DFT results

formula	system	functional	remark	result
adsorbed atomic Cl on Al-terminated Al3Ti(110) precovered with 8.6 × 10¹⁴ C atoms/cm²	1.4 nm² surface supercell	rev-vdW-DF2	the surface itself rearranges; the layer rearranges into a lower form than its reference; may include a further rebuilding of the surface	work function change on adsorption -0.07 eV; highest harmonic wavenumber of the adsorbate 250 cm-1
Si2Cl6 on the unpassivated (10-10) face of wurtzite ZnO	coverage 0.75 per nm², reacted: split into Si2Cl5 (on O and Zn) and Cl (on Zn), 1 Si-Cl bond opened	ωB97M-V//r2SCAN+rVV10	not checked against measurements; other products may be lower	reactive adsorption energy from the gas (negative if exothermic) -4.16 eV
interstitial O near the interface of amorphous HfO2 on amorphous Al2O3	3.1 Å into the amorphous HfO2 from interface 1, bonded to 2 Hf + 1 O at charge +2, bonded to 3 Hf at charge -2	DFT-r2SCAN	one site in one model; the glass itself may hold the carrier; includes a wider rearrangement of the stack; the defect moves or rebonds away from this site; not converged with the cell's size; the same calculation in HSE06 missed its lab check	transition level above valence band of amorphous HfO2 (0/-2) 0.67 eV
reaction Ti(N(CH3)2)2Cl2* → Ti(CH3NCH2)(N(CH3)2)Cl2* + H* on Al-terminated γ-TiAl(110) precovered with 3.7 CH3CH(CH2)CH3 per nm²	1.37 nm² surface supercell	RPBE//rev-vdW-DF2	the surface itself rearranges; the barrier may be too high, as the path starts above the reactants' lowest state; the layer rearranges into a higher form than its reference, and a lower one may exist; may include a further rebuilding of the surface; the reactant is unbound in this method, so this means little	activation barrier from the adsorbed reactant 3.34 eV